1. Fe4Ta2O9 (space group P-3c1), +0.75% biaxial strain in the (0001) plane: DFT-PBE net magnetic moment 1.07 μB per atom
2. TiC (space group P3m1): DFT-PBE lowest optical phonon at the zone centre (negative if imaginary) -199.6 cm⁻¹
3. rhombohedral MnPb2Sb6O18 (space group R3m, no. 160): DFT-r2SCAN largest spin moment on one atom 4.640 μB
4. rhombohedral PdCo3 (space group R-3m, no. 166): EAM (force field) volume 12.3 Å³ per atom
5. cubic BiSb (bismuth antimonide) (space group Fm-3m, no. 225): MS2 mean Fermi velocity 7.525 10⁵ m/s, energy relative to the P2/m structure 9.47 meV/atom
6. W4S3Se5 (space group P3m1): GFN1-xTB (tight binding) volume 18.1 Å³ per atom
7. CaF2-type nickel disilicide, 4 GPa: PET-MAD-S 1.6 (machine-learned potential) lowest optical phonon at the zone centre (negative if imaginary) 339.1 cm⁻¹
8. tetragonal Li2CaSiO4 (lithium calcium silicate) (space group I-42m, no. 121), 2.5 GPa: DFT-PBEsol change in volume -2.504 %
9. tetragonal In2CuTe4 (space group I-4, no. 82), +2% (100) biaxial strain: MACE-MPA-0 (machine-learned potential) energy relative to the unstrained cell 2.103 meV/atom, mean in-plane stress, positive in tension 0.500 GPa
10. CuWSe4 (space group P2/m): rev-vdW-DF2 volume 21.0 Å³ per atom
11. orthorhombic ordered Si0.5Ge0.5 (space group Imm2, no. 44): DFT-r2SCAN volume 21.3 Å³ per atom
12. tetragonal CrZrN2 (space group P4/mmm, no. 123): DFT-r2SCAN density of states within about 0.2 eV of the Fermi level 0.326 states/eV per atom, mean Fermi velocity 5.914 10⁵ m/s, spin polarisation near the Fermi level 41.37 %, largest spin moment on one atom 3.137 μB
13. GaAlNSb (space group R3m), at 2 GPa: PBE+D3(BJ) (remark: doubtful: the k-mesh, or the interpolation on it, may be too coarse) density of states within about 0.2 eV of the Fermi level 0.237 states/eV per atom, mean Fermi velocity 9.205 10⁵ m/s
14. trigonal Co8W2NbTi (space group P3m1, no. 156), +2.25% (11-20) biaxial strain: DFT-PBEsol lattice constant a 4.705 Å, lattice constant c 7.728 Å, density 11.20 g/cm³, mean distance to the nearest neighbour 2.428 Å, shortest distance from Ti to its first shell of neighbours 2.699 Å, longest distance from Ti to its first shell of neighbours 2.918 Å
15. olivine lithium manganese phosphate: DFT-r2SCAN net magnetic moment 0.00 μB per atom
16. tetragonal ordered PbS0.5Se0.5 (space group P4/mmm, no. 123): DFT-PBEsol (remark: without LO-TO splitting) highest zone-center phonon frequency 104 cm⁻¹